Crystal  Symmetry  Case  Functional  Remark  Formation energy [eV per atom]  experiment
HfWN2  P-6m2  -  DFT-LDA  -  -1.2  -
Mg3Pb3S5Se  P3m1  -  DFT (PBEsol)  -  -0.9  -
TaNbC2  Cm  -  r²SCAN+SOC  doubtful: it includes the strain energy of another functional's geometry  -0.7  -
NbW3C2N2  Pmm2  -  PET-OMat-S (machine-learned potential)  -  -0.4  -
Cu4AlSi  P-6m2  -  DFT (PBEsol)  -  -0.1  -
Hf3ZrN4  Pm-3m  -  DFT (PBE)  -  -1.7  -
tin selenide (SnSe)  -  nanosheet  DFT-LDA  -  -0.3  -
Si2As2O  Cmc2_1  -  DFT (PBE)  doubtful: it includes the strain energy of another functional's geometry  -0.7  -
CdSn2SSe2  P3m1  -  DFT-LDA  -  -0.5  -
W4Se3Te5  Pm  -  DFT (PBE)  doubtful: it includes the strain energy of another functional's geometry  -0.2  -
wurtzite gallium antimonide  -  initial space group Cmc21  DFT (PBE)  -  -0.1  GaSb (F-43m): formation enthalpy -41.8 kJ/mol (298 K)
PbSnO2S  I4mm  -  DFT-LDA  doubtful: it includes the strain energy of another functional's geometry  -1.1  -